Simulation summary

When PbPd<sub>2</sub>K in Pmmn, No. 59 is calculated with r2SCAN meta-GGA, the K<sub>0</sub> is 27 GPa.